Simulation summary

ordered Zr0.5Ti0.5Pb [Pmma, orthorhombic], under uniaxial strain of +2% in the [100] direction
functional: GGA-PBE
remark: doubtful
ΔE vs. the undeformed cell: 1.828 meV per atom
uniaxial stress (tension positive): 1.236 GPa

Cd3 Mg1 S6 Zn2 [P3m1, trigonal]
functional: PET-MAD-S 1.6 (machine-learned potential)
bulk modulus: 63 GPa

Ga2 O8 Sc2 Si1 [C2/m, monoclinic]
functional: GGA-PBE
remark: doubtful
direction-averaged hole mass mh (harmonic mean): 4.726 m₀

Co3Pd2Ni2 [R3m]
functional: r²SCAN
total magnetic moment per atom: 1.1 μ_B/atom